Simulation summary

| Compound | Theory | Remark | Adsorption energy relative to the free atom (negative = bound) [eV] |
|---|---|---|---|
| a single Mg adatom on Rh(110) | RPBE | the same calculation in r2SCAN+rVV10 missed its lab check on metal adatoms | -2.541 |
| lone Pt adatom on 1.5% biaxially compressed Mo(110) | RPBE | the same calculation in r2SCAN+rVV10 missed its lab check on metal adatoms | -5.689 |
| single adatom of Co on Cu(111) with one quarter of its top-layer sites taken by Ti | DFT (PBEsol) | the same calculation in r2SCAN+rVV10 missed its lab check on metal adatoms; the adatom is metastable, as it's lower once it enters or rearranges the surface; functionals disagree on its spin; the added element's arrangement is assumed | -4.243 |